Relaxed structures from a DFT study of N on Si's site next to interstitial O in Si (Fd-3m)

They can include metastable forms and reference structures, such as a clean host or a free molecule. Learned potentials proposed many of the starting structures, and made any amorphous part.

A periodic cell (NOSi215, charge -1), relaxed in HSE06:
217
Lattice="16.3327 0 0 0 0 16.3327 0 -16.3327 0" pbc="T T T"
Si 14.247 -1.471 0.388
Si 0.28 -15.793 0.494
Si 6.097 -15.661 0.67
Si 11.488 -15.568 0.683
Si 3.303 -13.022 0.655
Si 8.809 -12.907 0.678
Si 14.248 -12.895 0.701
Si 0.672 -10.21 0.678
Si 6.102 -10.234 0.668
Si 11.553 -10.184 0.683
Si 3.438 -7.518 0.674
Si 8.863 -7.452 0.67
Si 14.298 -7.472 0.677
Si 0.79 -4.836 0.669
Si 6.115 -4.759 0.674
Si 11.656 -4.65 0.653
Si 3.352 -2.067 0.652
Si 8.838 -2.028 0.675
O 15.392 -2.316 1.147
Si 1.864 -0.717 1.905
Si 4.717 -14.314 2.027
Si 15.605 -14.296 2.019
Si 2.022 -11.593 2.029
Si 7.457 -11.567 2.045
Si 4.775 -8.873 2.041
Si 10.199 -8.824 2.044
Si 15.65 -8.842 2.042
Si 7.485 -6.114 2.035
Si 12.943 -6.089 2.022
Si 4.743 -3.394 2.028
Si 10.217 -3.383 2.026
Si 7.47 -0.675 2.037
Si 12.849 -0.572 2.032
Si 10.15 -14.244 2.058
Si 12.906 -11.534 2.058
Si 2.101 -6.179 2.053
Si 15.904 -3.505 2.151
Si 3.291 -15.689 3.306
Si 8.826 -15.647 3.407
Si 14.267 -15.633 3.414
Si 0.654 -12.948 3.383
Si 6.092 -12.946 3.391
Si 11.559 -12.919 3.412
Si 3.395 -10.231 3.389
Si 8.84 -10.206 3.398
Si 14.284 -10.191 3.412
Si 0.692 -7.497 3.405
Si 6.136 -7.496 3.394
Si 11.574 -7.456 3.389
Si 3.428 -4.778 3.41
Si 8.854 -4.752 3.388
Si 14.315 -4.747 3.388
Si 6.109 -2.042 3.393
Si 11.572 -2.021 3.381
Si 0.782 -2.07 3.513
Si 2.018 -14.308 4.738
Si 12.942 -3.384 4.745
Si 4.71 -0.678 4.714
Si 7.463 -14.29 4.764
Si 12.92 -14.281 4.786
Si 4.751 -11.581 4.763
Si 10.202 -11.561 4.771
Si 15.639 -11.579 4.755
Si 2.042 -8.869 4.763
Si 7.489 -8.849 4.766
Si 12.929 -8.821 4.765
Si 4.785 -6.139 4.765
Si 10.21 -6.11 4.76
Si 15.669 -6.12 4.762
Si 2.123 -3.428 4.838
Si 7.489 -3.394 4.753
Si 10.212 -0.671 4.756
Si 15.646 -0.693 4.757
Si 0.668 -15.659 6.12
Si 6.092 -15.66 6.102
Si 11.562 -15.649 6.137
Si 3.386 -12.952 6.111
Si 8.837 -12.931 6.125
Si 14.286 -12.924 6.14
Si 0.676 -10.23 6.121
Si 6.121 -10.215 6.12
Si 11.571 -10.196 6.126
Si 3.408 -7.5 6.117
Si 8.855 -7.483 6.121
Si 14.302 -7.479 6.133
Si 0.693 -4.77 6.142
Si 6.144 -4.768 6.121
Si 11.581 -4.747 6.113
Si 8.857 -2.036 6.115
Si 14.292 -2.039 6.131
Si 3.445 -2.039 6.165
Si 4.749 -14.301 7.483
Si 10.202 -14.287 7.496
Si 15.649 -14.296 7.493
Si 2.033 -11.592 7.487
Si 7.481 -11.57 7.488
Si 12.928 -11.56 7.498
Si 4.765 -8.856 7.486
Si 15.654 -8.868 7.489
Si 10.212 -8.84 7.489
Si 2.051 -6.144 7.488
Si 7.499 -6.126 7.489
Si 12.94 -6.108 7.486
Si 4.8 -3.41 7.5
Si 10.221 -3.392 7.486
Si 15.657 -3.401 7.493
Si 2.037 -0.684 7.488
Si 7.492 -0.676 7.468
Si 12.931 -0.677 7.495
Si 6.118 -12.939 8.841
Si 3.401 -10.224 8.841
Si 8.848 -10.207 8.846
Si 0.685 -7.505 8.843
Si 6.13 -7.491 8.844
Si 11.581 -7.479 8.844
Si 3.416 -4.774 8.84
Si 8.865 -4.762 8.845
Si 6.157 -2.042 8.84
Si 3.396 -15.659 8.854
Si 8.855 -15.654 8.861
Si 14.296 -15.658 8.862
Si 0.678 -12.948 8.864
Si 11.57 -12.928 8.858
Si 14.296 -10.223 8.875
Si 14.299 -4.757 8.861
Si 0.684 -2.043 8.858
Si 11.581 -2.038 8.865
Si 2.029 -14.313 10.232
Si 7.478 -14.295 10.211
Si 12.934 -14.293 10.222
Si 4.76 -11.581 10.208
Si 10.207 -11.564 10.214
Si 15.647 -11.607 10.247
Si 2.042 -8.865 10.207
Si 7.49 -8.848 10.211
Si 12.939 -8.834 10.216
Si 4.772 -6.133 10.21
Si 10.226 -6.12 10.212
Si 15.668 -6.133 10.2
Si 2.056 -3.417 10.199
Si 7.501 -3.403 10.204
Si 12.952 -3.384 10.235
Si 4.782 -0.693 10.186
Si 10.239 -0.671 10.242
Si 15.656 -0.683 10.231
Si 3.432 -2.055 11.538
Si 0.7 -15.694 11.613
Si 6.109 -15.655 11.567
Si 11.627 -15.651 11.63
Si 14.296 -12.989 11.632
Si 3.396 -12.939 11.571
Si 8.842 -12.932 11.568
Si 0.676 -10.216 11.575
Si 6.125 -10.216 11.566
Si 11.576 -10.201 11.569
Si 3.406 -7.502 11.567
Si 8.861 -7.485 11.566
Si 14.299 -7.469 11.578
Si 0.689 -4.771 11.559
Si 6.142 -4.77 11.566
Si 11.583 -4.754 11.577
Si 8.841 -2.032 11.565
Si 14.327 -2.048 11.62
Si 4.737 -14.308 12.939
Si 10.205 -14.287 12.933
Si 2.037 -11.575 12.932
Si 7.48 -11.573 12.936
Si 12.93 -11.568 12.933
Si 4.767 -8.859 12.932
Si 10.221 -8.835 12.937
Si 15.653 -8.843 12.934
Si 2.051 -6.132 12.919
Si 7.502 -6.129 12.931
Si 4.771 -3.418 12.918
Si 10.194 -3.393 12.912
Si 2.049 -0.784 12.925
Si 7.471 -0.679 12.929
Si 15.659 -14.375 13.023
Si 12.961 -6.087 12.953
Si 15.759 -3.369 12.95
Si 13.025 -0.662 13.035
Si 3.355 -15.692 14.266
Si 8.825 -15.64 14.286
Si 0.669 -12.93 14.29
Si 6.1 -12.936 14.286
Si 11.534 -12.893 14.286
Si 3.393 -10.214 14.292
Si 8.842 -10.196 14.288
Si 14.287 -10.201 14.294
Si 0.678 -7.474 14.29
Si 6.138 -7.496 14.286
Si 11.585 -7.458 14.292
Si 3.42 -4.785 14.284
Si 8.853 -4.752 14.292
Si 14.34 -4.692 14.284
Si 6.109 -2.042 14.288
Si 11.529 -2.007 14.25
Si 0.652 -1.965 14.363
Si 14.352 -15.666 14.563
Si 1.889 -14.426 15.627
Si 4.78 -6.14 15.64
Si 2.036 -3.415 15.577
Si 7.479 -3.395 15.648
Si 13.002 -3.221 15.581
Si 4.728 -0.69 15.648
Si 10.188 -0.655 15.648
Si 7.461 -14.288 15.653
Si 12.872 -14.224 15.666
Si 4.707 -11.617 15.655
Si 15.636 -11.57 15.658
Si 10.185 -11.547 15.661
Si 2.035 -8.846 15.652
Si 7.488 -8.847 15.655
Si 12.929 -8.834 15.655
Si 10.258 -6.066 15.658
Si 15.657 -6.103 15.658
N 15.112 -0.102 15.995

A periodic cell (NOSi215, charge +1), relaxed in HSE06:
217
Lattice="16.3327 0 0 0 0 16.3327 0 -16.3327 0" pbc="T T T"
Si 14.292 -7.451 0.648
Si 3.372 -2.041 0.647
Si 6.121 -15.656 0.681
Si 11.568 -15.653 0.683
Si 0.684 -15.644 0.686
Si 3.404 -12.933 0.68
Si 8.845 -12.93 0.683
Si 14.289 -12.949 0.661
Si 0.68 -10.203 0.674
Si 6.125 -10.209 0.678
Si 11.571 -10.206 0.682
Si 3.405 -7.487 0.668
Si 8.846 -7.487 0.681
Si 0.674 -4.757 0.667
Si 6.127 -4.763 0.67
Si 11.566 -4.768 0.683
Si 8.872 -2.042 0.655
Si 14.289 -2.038 0.681
Si 4.761 -14.296 2.046
Si 10.206 -14.29 2.046
Si 15.65 -14.288 2.042
Si 2.039 -11.571 2.037
Si 7.484 -11.569 2.043
Si 12.93 -11.577 2.037
Si 4.764 -8.848 2.037
Si 10.21 -8.845 2.045
Si 15.646 -8.845 2.015
Si 2.041 -6.128 2.024
Si 7.488 -6.122 2.039
Si 12.932 -6.12 2.039
Si 4.757 -3.401 2.016
Si 10.214 -3.399 2.038
Si 15.651 -3.402 2.038
Si 2.04 -0.682 2.038
Si 7.503 -0.683 2.025
Si 12.931 -0.679 2.043
Si 3.397 -15.658 3.409
Si 8.847 -15.656 3.406
Si 14.293 -15.652 3.403
Si 0.678 -12.93 3.406
Si 6.125 -12.935 3.403
Si 11.572 -12.931 3.408
Si 3.407 -10.218 3.395
Si 8.849 -10.209 3.403
Si 14.292 -10.207 3.409
Si 0.686 -7.514 3.372
Si 6.131 -7.49 3.397
Si 11.576 -7.483 3.406
Si 3.414 -4.772 3.381
Si 8.858 -4.763 3.401
Si 14.294 -4.764 3.401
Si 0.683 -2.045 3.398
Si 6.139 -2.047 3.388
Si 11.573 -2.042 3.404
Si 15.652 -6.17 4.719
Si 2.055 -3.416 4.739
Si 2.03 -14.296 4.775
Si 7.482 -14.296 4.767
Si 12.934 -14.295 4.771
Si 4.764 -11.577 4.763
Si 10.21 -11.567 4.767
Si 15.647 -11.587 4.784
Si 2.043 -8.864 4.752
Si 7.491 -8.848 4.763
Si 12.935 -8.83 4.782
Si 4.773 -6.13 4.755
Si 10.221 -6.118 4.77
Si 7.512 -3.401 4.77
Si 12.937 -3.397 4.768
Si 4.773 -0.69 4.754
Si 10.214 -0.682 4.768
Si 15.656 -0.682 4.759
Si 0.716 -4.85 6.04
Si 0.669 -15.665 6.142
Si 6.118 -15.658 6.13
Si 11.574 -15.656 6.128
Si 3.399 -12.934 6.128
Si 8.848 -12.933 6.124
Si 0.678 -10.214 6.128
Si 6.132 -10.218 6.12
Si 11.576 -10.206 6.128
Si 3.42 -7.513 6.108
Si 8.859 -7.487 6.122
Si 6.147 -4.772 6.114
Si 11.583 -4.751 6.139
Si 3.416 -2.064 6.111
Si 14.312 -2.046 6.126
Si 14.293 -12.969 6.166
Si 14.295 -7.452 6.157
Si 8.881 -2.041 6.155
Si 15.696 -3.502 7.363
Si 4.752 -14.296 7.497
Si 10.209 -14.291 7.485
Si 2.034 -11.579 7.493
Si 7.49 -11.571 7.489
Si 12.933 -11.57 7.491
Si 4.775 -8.864 7.484
Si 10.222 -8.837 7.492
Si 15.653 -8.845 7.487
Si 2.064 -6.158 7.464
Si 7.504 -6.128 7.487
Si 12.946 -6.053 7.545
Si 4.788 -3.416 7.473
Si 10.261 -3.4 7.54
Si 2.056 -0.692 7.472
Si 7.49 -0.682 7.487
Si 12.935 -0.686 7.495
Si 15.641 -14.355 7.565
Si 0.842 -2.297 8.686
Si 8.841 -15.644 8.844
Si 6.121 -12.93 8.85
Si 11.541 -12.902 8.845
Si 3.4 -10.214 8.849
Si 8.853 -10.203 8.847
Si 0.689 -7.487 8.839
Si 6.156 -7.514 8.841
Si 3.488 -4.85 8.812
Si 6.129 -2.045 8.844
Si 3.385 -15.665 8.858
Si 0.666 -12.94 8.861
Si 14.29 -10.203 8.85
Si 11.586 -7.464 8.852
Si 8.86 -4.757 8.854
Si 14.345 -4.659 8.917
Si 11.633 -2.008 8.927
Si 14.189 -15.674 8.956
O 16.063 -1.808 9.798
Si 1.963 -14.355 10.219
Si 7.485 -14.288 10.21
Si 12.874 -14.239 10.231
Si 4.744 -11.587 10.213
Si 10.199 -11.555 10.216
Si 15.645 -11.565 10.215
Si 2.04 -8.845 10.207
Si 7.513 -8.845 10.214
Si 12.934 -8.837 10.21
Si 4.809 -6.17 10.208
Si 10.265 -6.068 10.21
Si 15.663 -6.117 10.198
Si 2.164 -3.502 10.165
Si 7.49 -3.402 10.209
Si 4.768 -0.682 10.204
Si 10.198 -0.667 10.211
Si 13.114 -3.184 10.415
Si 15.232 -0.719 10.628
Si 0.611 -4.659 11.515
Si 3.402 -2.046 11.549
Si 6.124 -15.652 11.567
Si 11.612 -15.703 11.565
Si 3.362 -12.969 11.567
Si 8.866 -12.949 11.571
Si 14.278 -12.912 11.582
Si 0.677 -10.203 11.57
Si 6.119 -10.207 11.568
Si 11.567 -10.195 11.57
Si 3.371 -7.452 11.565
Si 8.879 -7.451 11.569
Si 14.296 -7.471 11.564
Si 6.127 -4.764 11.566
Si 11.644 -4.682 11.599
Si 8.847 -2.038 11.571
Si 0.571 -15.674 11.671
N 14.188 -1.961 11.673
Si 15.445 -3.183 12.746
Si 13.052 -0.845 12.808
Si 4.757 -14.295 12.926
Si 10.238 -14.325 12.943
Si 2.036 -11.57 12.928
Si 7.49 -11.577 12.93
Si 12.922 -11.552 12.938
Si 4.745 -8.83 12.925
Si 10.207 -8.838 12.931
Si 15.65 -8.837 12.926
Si 1.982 -6.053 12.914
Si 7.488 -6.12 12.928
Si 12.928 -6.123 12.932
Si 4.76 -3.397 12.923
Si 10.2 -3.401 12.937
Si 2.033 -0.686 12.925
Si 7.484 -0.679 12.93
Si 15.63 -14.238 12.987
Si 14.295 -15.703 14.248
Si 14.262 -4.682 14.216
Si 0.6 -2.008 14.227
Si 3.399 -15.656 14.286
Si 8.844 -15.653 14.293
Si 0.682 -12.902 14.32
Si 6.119 -12.931 14.288
Si 11.568 -12.929 14.292
Si 3.399 -10.206 14.285
Si 8.845 -10.206 14.289
Si 14.29 -10.195 14.293
Si 0.675 -7.464 14.274
Si 6.122 -7.483 14.284
Si 11.566 -7.482 14.295
Si 3.389 -4.751 14.278
Si 8.845 -4.768 14.294
Si 11.604 -2.062 14.256
Si 6.124 -2.042 14.287
Si 12.917 -14.325 15.622
Si 4.761 -11.567 15.65
Si 2.036 -8.837 15.639
Si 7.482 -8.845 15.65
Si 4.757 -6.118 15.64
Si 15.65 -6.068 15.596
Si 1.987 -3.4 15.599
Si 7.489 -3.399 15.646
Si 4.76 -0.682 15.646
Si 10.239 -0.67 15.621
Si 2.042 -14.291 15.651
Si 7.481 -14.29 15.654
Si 10.206 -11.567 15.654
Si 15.645 -11.555 15.661
Si 12.929 -8.838 15.653
Si 10.206 -6.125 15.654
Si 12.924 -3.401 15.66
Si 15.649 -0.667 15.662

A periodic cell (NOSi215, charge +1), relaxed in HSE06:
217
Lattice="16.3327 0 0 0 0 16.3327 0 -16.3327 0" pbc="T T T"
Si 14.308 -1.515 0.325
Si 0.315 -15.786 0.485
Si 6.111 -15.651 0.683
Si 11.512 -15.585 0.679
Si 3.32 -13.002 0.669
Si 8.824 -12.915 0.68
Si 14.253 -12.895 0.696
Si 0.673 -10.21 0.682
Si 6.114 -10.237 0.674
Si 11.553 -10.191 0.685
Si 3.446 -7.536 0.682
Si 8.863 -7.453 0.675
Si 14.287 -7.487 0.688
Si 0.773 -4.908 0.724
Si 6.122 -4.753 0.683
Si 11.646 -4.659 0.658
Si 3.39 -2.03 0.694
Si 8.843 -2.027 0.677
O 15.441 -2.418 1.033
Si 1.872 -0.705 1.929
Si 4.725 -14.307 2.033
Si 15.605 -14.299 2.01
Si 2.027 -11.583 2.035
Si 7.47 -11.572 2.047
Si 4.789 -8.88 2.05
Si 10.199 -8.828 2.044
Si 15.651 -8.848 2.047
Si 7.489 -6.114 2.042
Si 12.939 -6.093 2.024
Si 10.22 -3.38 2.029
Si 7.478 -0.675 2.042
Si 12.915 -0.582 1.996
Si 10.168 -14.256 2.055
Si 12.906 -11.54 2.058
Si 2.126 -6.216 2.083
Si 4.757 -3.4 2.051
Si 15.903 -3.522 2.16
Si 3.302 -15.676 3.319
Si 8.836 -15.647 3.407
Si 14.277 -15.631 3.416
Si 0.663 -12.951 3.376
Si 6.101 -12.943 3.396
Si 11.56 -12.921 3.412
Si 3.401 -10.228 3.398
Si 8.842 -10.206 3.401
Si 14.283 -10.196 3.412
Si 0.689 -7.511 3.42
Si 6.14 -7.494 3.401
Si 11.571 -7.46 3.391
Si 3.429 -4.78 3.423
Si 14.308 -4.754 3.391
Si 8.858 -4.749 3.393
Si 6.118 -2.036 3.403
Si 11.601 -2.019 3.357
Si 0.77 -2.066 3.511
Si 2.021 -14.302 4.744
Si 12.942 -3.384 4.743
Si 4.714 -0.675 4.719
Si 10.228 -0.673 4.743
Si 7.47 -14.291 4.764
Si 12.921 -14.279 4.782
Si 4.757 -11.579 4.767
Si 10.202 -11.561 4.77
Si 15.641 -11.582 4.752
Si 2.045 -8.873 4.774
Si 7.492 -8.849 4.769
Si 12.928 -8.824 4.764
Si 4.788 -6.139 4.775
Si 10.21 -6.111 4.761
Si 15.668 -6.122 4.764
Si 2.114 -3.426 4.836
Si 7.493 -3.394 4.758
Si 15.647 -0.687 4.762
Si 0.67 -15.654 6.121
Si 6.095 -15.655 6.103
Si 11.563 -15.647 6.131
Si 3.389 -12.946 6.115
Si 8.838 -12.928 6.125
Si 14.285 -12.923 6.135
Si 0.676 -10.231 6.126
Si 6.123 -10.212 6.123
Si 11.57 -10.196 6.125
Si 3.409 -7.498 6.124
Si 8.855 -7.482 6.123
Si 14.298 -7.479 6.131
Si 0.69 -4.77 6.14
Si 6.146 -4.766 6.126
Si 11.578 -4.746 6.111
Si 8.86 -2.033 6.112
Si 14.289 -2.037 6.128
Si 3.442 -2.038 6.159
Si 4.753 -14.295 7.483
Si 10.201 -14.285 7.491
Si 15.648 -14.291 7.489
Si 2.035 -11.587 7.489
Si 7.482 -11.568 7.488
Si 12.927 -11.559 7.494
Si 4.766 -8.854 7.489
Si 15.65 -8.862 7.491
Si 10.211 -8.841 7.488
Si 2.048 -6.139 7.489
Si 7.498 -6.126 7.491
Si 12.933 -6.11 7.482
Si 4.796 -3.406 7.498
Si 10.215 -3.393 7.482
Si 15.652 -3.402 7.485
Si 2.04 -0.679 7.483
Si 7.487 -0.673 7.472
Si 12.927 -0.677 7.489
Si 14.285 -15.647 8.849
Si 6.119 -12.933 8.842
Si 3.401 -10.219 8.842
Si 8.846 -10.205 8.846
Si 0.686 -7.497 8.847
Si 6.13 -7.489 8.846
Si 11.575 -7.478 8.843
Si 3.419 -4.774 8.837
Si 8.86 -4.761 8.845
Si 0.68 -2.039 8.841
Si 6.142 -2.042 8.849
Si 3.392 -15.652 8.85
Si 8.852 -15.649 8.859
Si 0.673 -12.939 8.859
Si 11.565 -12.924 8.852
Si 14.291 -10.218 8.871
Si 14.29 -4.752 8.853
Si 11.569 -2.032 8.855
Si 2.036 -14.294 10.221
Si 7.479 -14.289 10.21
Si 12.929 -14.286 10.216
Si 4.762 -11.574 10.208
Si 10.204 -11.562 10.211
Si 15.645 -11.596 10.239
Si 2.04 -8.861 10.207
Si 7.488 -8.847 10.211
Si 12.931 -8.836 10.213
Si 4.77 -6.131 10.211
Si 10.218 -6.121 10.21
Si 15.644 -6.132 10.201
Si 2.049 -3.409 10.185
Si 7.496 -3.4 10.203
Si 12.928 -3.391 10.219
Si 4.769 -0.674 10.2
Si 10.232 -0.668 10.237
Si 15.651 -0.68 10.203
Si 0.717 -4.788 11.544
Si 3.425 -2.078 11.548
Si 0.66 -15.654 11.576
Si 6.114 -15.647 11.574
Si 11.615 -15.641 11.618
Si 14.284 -12.969 11.616
Si 3.396 -12.928 11.572
Si 8.843 -12.928 11.569
Si 0.675 -10.212 11.572
Si 6.126 -10.212 11.567
Si 11.57 -10.2 11.569
Si 3.41 -7.504 11.563
Si 8.855 -7.485 11.567
Si 14.29 -7.476 11.582
Si 6.143 -4.771 11.563
Si 11.571 -4.756 11.577
Si 8.837 -2.029 11.559
Si 14.285 -2.013 11.576
Si 4.749 -14.289 12.936
Si 10.204 -14.284 12.933
Si 2.04 -11.564 12.929
Si 7.481 -11.569 12.936
Si 12.926 -11.563 12.933
Si 4.768 -8.856 12.935
Si 10.212 -8.839 12.936
Si 15.648 -8.849 12.932
Si 2.044 -6.149 12.927
Si 7.499 -6.126 12.934
Si 12.936 -6.107 12.947
Si 4.784 -3.41 12.928
Si 10.181 -3.395 12.906
Si 15.621 -3.437 12.89
Si 2.073 -0.659 12.904
Si 7.478 -0.674 12.929
Si 15.652 -14.34 13.007
Si 13.002 -0.655 13.024
Si 0.912 -2.292 14.089
Si 11.515 -2.008 14.239
Si 3.393 -15.652 14.31
Si 8.83 -15.637 14.289
Si 0.672 -12.915 14.286
Si 6.109 -12.929 14.294
Si 11.554 -12.911 14.284
Si 3.397 -10.213 14.293
Si 8.843 -10.2 14.291
Si 14.284 -10.203 14.295
Si 0.675 -7.492 14.295
Si 6.131 -7.488 14.285
Si 11.572 -7.47 14.299
Si 3.424 -4.791 14.26
Si 8.851 -4.754 14.294
Si 14.295 -4.741 14.322
Si 6.125 -2.038 14.294
Si 14.392 -15.69 14.524
Si 1.904 -14.386 15.635
Si 12.973 -3.229 15.572
Si 10.192 -0.655 15.648
Si 7.468 -14.285 15.654
Si 12.905 -14.252 15.664
Si 4.716 -11.608 15.657
Si 10.197 -11.559 15.659
Si 15.637 -11.566 15.658
Si 2.04 -8.853 15.657
Si 7.487 -8.843 15.66
Si 12.924 -8.841 15.656
Si 4.776 -6.136 15.663
Si 10.252 -6.07 15.659
Si 15.656 -6.133 15.667
Si 2.078 -3.471 15.72
Si 7.487 -3.396 15.654
Si 4.756 -0.687 15.655
N 15.31 -0.277 15.804

A periodic cell (NOSi215, net moment 1 μB), relaxed in HSE06:
217
Lattice="16.3327 0 0 0 0 16.3327 0 -16.3327 0" pbc="T T T"
Si 14.294 -7.437 0.634
Si 8.881 -2.039 0.645
Si 6.135 -15.652 0.686
Si 11.571 -15.652 0.682
Si 0.698 -15.63 0.71
Si 3.409 -12.927 0.685
Si 8.851 -12.93 0.682
Si 14.299 -12.918 0.691
Si 0.685 -10.19 0.675
Si 6.127 -10.207 0.676
Si 11.574 -10.206 0.674
Si 3.405 -7.48 0.665
Si 8.846 -7.487 0.667
Si 0.672 -4.75 0.66
Si 6.127 -4.76 0.656
Si 11.569 -4.764 0.678
Si 3.393 -2.032 0.665
Si 14.297 -2.029 0.679
Si 4.764 -14.295 2.049
Si 10.207 -14.297 2.045
Si 2.038 -11.566 2.039
Si 7.484 -11.572 2.04
Si 12.928 -11.569 2.044
Si 10.205 -8.851 2.031
Si 4.76 -8.847 2.032
Si 15.643 -8.835 2.009
Si 2.034 -6.125 2.017
Si 7.481 -6.126 2.024
Si 12.931 -6.121 2.033
Si 4.762 -3.402 2.014
Si 10.212 -3.4 2.032
Si 15.652 -3.398 2.037
Si 7.511 -0.686 2.025
Si 12.933 -0.677 2.044
Si 15.655 -14.278 2.058
Si 2.051 -0.676 2.052
Si 3.403 -15.653 3.423
Si 8.853 -15.66 3.409
Si 14.295 -15.651 3.408
Si 0.683 -12.924 3.42
Si 6.127 -12.936 3.405
Si 11.575 -12.94 3.407
Si 3.406 -10.216 3.396
Si 8.849 -10.214 3.398
Si 14.296 -10.216 3.398
Si 0.684 -7.508 3.368
Si 6.127 -7.491 3.39
Si 11.572 -7.493 3.388
Si 3.409 -4.769 3.374
Si 8.845 -4.767 3.383
Si 14.293 -4.763 3.396
Si 0.683 -2.043 3.401
Si 6.126 -2.045 3.378
Si 11.571 -2.043 3.4
Si 12.924 -8.865 4.749
Si 15.649 -6.17 4.717
Si 4.759 -6.134 4.747
Si 10.205 -6.132 4.744
Si 2.053 -3.416 4.74
Si 7.479 -3.41 4.74
Si 2.028 -14.297 4.787
Si 7.482 -14.303 4.767
Si 12.934 -14.301 4.779
Si 4.761 -11.58 4.763
Si 10.205 -11.582 4.761
Si 15.644 -11.588 4.793
Si 2.036 -8.864 4.75
Si 7.484 -8.855 4.756
Si 12.93 -3.402 4.763
Si 4.77 -0.693 4.766
Si 10.217 -0.687 4.772
Si 15.654 -0.685 4.766
Si 0.709 -4.841 6.044
Si 6.122 -15.662 6.137
Si 11.588 -15.67 6.145
Si 3.399 -12.935 6.135
Si 8.849 -12.947 6.124
Si 0.677 -10.212 6.132
Si 6.129 -10.223 6.119
Si 11.571 -10.225 6.118
Si 3.409 -7.512 6.106
Si 8.849 -7.496 6.114
Si 14.288 -7.509 6.101
Si 6.128 -4.775 6.104
Si 11.562 -4.773 6.108
Si 3.401 -2.061 6.125
Si 8.833 -2.05 6.106
Si 14.301 -2.049 6.127
Si 0.662 -15.666 6.155
Si 14.296 -12.98 6.178
Si 15.674 -3.507 7.368
Si 4.751 -14.304 7.498
Si 10.215 -14.301 7.49
Si 2.029 -11.582 7.495
Si 7.484 -11.587 7.483
Si 12.931 -11.577 7.493
Si 4.763 -8.87 7.478
Si 10.205 -8.865 7.477
Si 15.649 -8.844 7.488
Si 2.056 -6.154 7.466
Si 12.918 -6.152 7.451
Si 7.479 -6.141 7.473
Si 4.78 -3.416 7.475
Si 10.183 -3.423 7.459
Si 2.028 -0.703 7.496
Si 7.495 -0.687 7.49
Si 12.942 -0.704 7.525
Si 15.627 -14.376 7.591
Si 0.794 -2.296 8.731
Si 8.842 -10.223 8.843
Si 14.29 -10.207 8.85
Si 0.679 -7.476 8.848
Si 6.138 -7.523 8.837
Si 11.563 -7.499 8.832
Si 3.476 -4.843 8.818
Si 8.834 -4.776 8.834
Si 14.298 -4.798 8.784
Si 11.539 -2.067 8.82
Si 6.128 -2.047 8.844
Si 3.383 -15.667 8.861
Si 8.863 -15.662 8.857
Si 0.666 -12.943 8.864
Si 6.122 -12.942 8.852
Si 11.547 -12.912 8.851
Si 3.395 -10.216 8.851
Si 14.215 -15.712 9.021
O 16.05 -1.818 9.874
Si 12.842 -3.521 10.081
Si 2.005 -14.315 10.225
Si 7.497 -14.298 10.209
Si 12.883 -14.246 10.238
Si 4.75 -11.585 10.211
Si 10.2 -11.563 10.214
Si 15.647 -11.565 10.218
Si 7.481 -8.877 10.203
Si 2.037 -8.839 10.206
Si 12.93 -8.84 10.205
Si 4.801 -6.169 10.207
Si 10.183 -6.153 10.185
Si 15.648 -6.095 10.198
Si 2.151 -3.5 10.178
Si 7.49 -3.407 10.204
Si 4.769 -0.682 10.207
Si 10.235 -0.693 10.215
Si 15.323 -0.678 10.752
Si 11.545 -4.794 11.536
Si 0.558 -4.592 11.537
Si 6.131 -15.653 11.568
Si 11.669 -15.738 11.589
Si 8.878 -12.96 11.575
Si 3.386 -12.947 11.573
Si 14.287 -12.914 11.59
Si 0.678 -10.198 11.57
Si 6.107 -10.217 11.57
Si 11.568 -10.199 11.569
Si 8.83 -7.502 11.559
Si 14.291 -7.466 11.556
Si 3.356 -7.437 11.568
Si 6.125 -4.764 11.564
Si 3.4 -2.039 11.555
Si 8.856 -2.045 11.563
Si 0.65 -15.614 11.668
N 14.523 -1.623 12.046
Si 15.47 -3.02 12.801
Si 4.773 -14.287 12.93
Si 10.263 -14.345 12.933
Si 2.045 -11.556 12.931
Si 7.499 -11.578 12.926
Si 12.926 -11.552 12.939
Si 4.741 -8.819 12.92
Si 10.209 -8.836 12.926
Si 15.648 -8.828 12.922
Si 7.492 -6.12 12.921
Si 12.93 -6.098 12.911
Si 1.952 -6.022 12.897
Si 4.761 -3.394 12.922
Si 10.233 -3.403 12.909
Si 13.183 -0.766 12.904
Si 2.056 -0.665 12.947
Si 7.495 -0.683 12.925
Si 15.652 -14.227 13
Si 14.272 -4.622 14.178
Si 11.652 -2.046 14.226
Si 8.857 -15.656 14.288
Si 3.424 -15.644 14.298
Si 14.304 -15.613 14.341
Si 0.695 -12.885 14.327
Si 6.132 -12.926 14.292
Si 11.572 -12.929 14.292
Si 3.403 -10.192 14.287
Si 8.849 -10.203 14.286
Si 14.292 -10.189 14.291
Si 6.122 -7.476 14.279
Si 11.577 -7.468 14.28
Si 0.67 -7.447 14.268
Si 8.864 -4.758 14.275
Si 3.381 -4.745 14.273
Si 0.66 -1.994 14.288
Si 6.13 -2.041 14.284
Si 4.764 -11.562 15.649
Si 10.207 -11.567 15.648
Si 2.033 -8.822 15.633
Si 7.48 -8.844 15.641
Si 12.929 -8.83 15.646
Si 4.753 -6.114 15.629
Si 10.21 -6.121 15.645
Si 15.636 -6.038 15.569
Si 2.021 -3.386 15.631
Si 7.5 -3.401 15.635
Si 10.261 -0.681 15.602
Si 2.051 -14.284 15.658
Si 7.493 -14.292 15.652
Si 12.923 -14.27 15.676
Si 15.65 -11.542 15.666
Si 12.926 -3.396 15.659
Si 4.777 -0.678 15.654
Si 15.67 -0.642 15.686
